DFT results

In5Rh2Y (Immm)
functional: DFT (r2SCAN)
bandwidth of hyperbolic dispersion: 0.00 eV
⟨ε_2^inter⟩ (800–2500 nm): 38

La (P6/mmm)
functional: DFT (r2SCAN)
bandwidth of hyperbolic dispersion: 0.00 eV
⟨ε_2^inter⟩ (800–2500 nm): 54

Zr5AlSb3 (P63/mcm)
functional: DFT (r2SCAN)
bandwidth of hyperbolic dispersion: 0.00 eV
⟨ε_2^inter⟩ (800–2500 nm): 42

Ir6Zr5Sc (C2/m)
functional: DFT (r2SCAN)
bandwidth of hyperbolic dispersion: 0.00 eV
⟨ε_2^inter⟩ (800–2500 nm): 36

GaPtYb (Pnma)
functional: DFT (r2SCAN)
bandwidth of hyperbolic dispersion: 0.00 eV
⟨ε_2^inter⟩ (800–2500 nm): 49

GaAgMg2Ba (I4mm)
functional: DFT (r2SCAN)
bandwidth of hyperbolic dispersion: 0.00 eV
⟨ε_2^inter⟩ (800–2500 nm): 35

Sn4Au3IrSr2 (P-4m2)
functional: DFT (r2SCAN)
bandwidth of hyperbolic dispersion: 0.00 eV
⟨ε_2^inter⟩ (800–2500 nm): 31

GaInAu2La (P4/nmm)
functional: DFT (r2SCAN)
bandwidth of hyperbolic dispersion: 0.00 eV
⟨ε_2^inter⟩ (800–2500 nm): 35

Sr2Rh2ZnGa (Ibam)
functional: DFT (r2SCAN)
bandwidth of hyperbolic dispersion: 0.00 eV
⟨ε_2^inter⟩ (800–2500 nm): 32

AlCuY (Pnma)
functional: DFT (r2SCAN)
bandwidth of hyperbolic dispersion: 0.00 eV
⟨ε_2^inter⟩ (800–2500 nm): 37

PtPdCa (Imma)
functional: DFT (r2SCAN)
bandwidth of hyperbolic dispersion: 0.00 eV
⟨ε_2^inter⟩ (800–2500 nm): 34

Ga8Ag2Mg (C2/m)
functional: DFT (r2SCAN)
bandwidth of hyperbolic dispersion: 0.00 eV
⟨ε_2^inter⟩ (800–2500 nm): 71

Pd2ScLi (P4/mmm)
functional: DFT (r2SCAN)
bandwidth of hyperbolic dispersion: 0.00 eV
⟨ε_2^inter⟩ (800–2500 nm): 33

Ga4RuNi2Ca (R-3m)
functional: DFT (r2SCAN)
bandwidth of hyperbolic dispersion: 0.00 eV
⟨ε_2^inter⟩ (800–2500 nm): 24

LaCu4Ga6 (P-6m2)
functional: DFT (r2SCAN)
bandwidth of hyperbolic dispersion: 0.00 eV
⟨ε_2^inter⟩ (800–2500 nm): 61

PdIrCo2 (P4/mmm)
functional: DFT (r2SCAN)
bandwidth of hyperbolic dispersion: 0.00 eV
⟨ε_2^inter⟩ (800–2500 nm): 54